Task: estimate the PBEsol result for La2Ti2SiO9 [C2/m].
Answer: formation energy per atom -3.35 eV atom⁻¹

Q: What does SevenNet-0 (machine-learned potential) give for K2BaTa2O7 [I4/mmm]?
A: The formation energy per atom is -2.77 eV atom⁻¹.

Task: estimate the SevenNet-0 (machine-learned potential) result for La2PbTiO6 [R3].
Answer: formation energy per atom -2.87 eV atom⁻¹

Q: What does PET-OMAD-S (machine-learned potential) give for Bi2In2Sb2Se9 [C2/m] (remark: doubtful: it includes the strain energy of another functional's geometry)?
A: The formation energy per atom is -0.37 eV atom⁻¹.